Computed values

CaGeOsO5 (No. 15), share: 10 | HSE06 with 10% exact exchange | E_g (HSE06, α = 10%) 0.85 eV
CuFeSeS (No. 35), share: 10 | HSE06 with 10% exact exchange | E_g (HSE06, α = 10%) 0.71 eV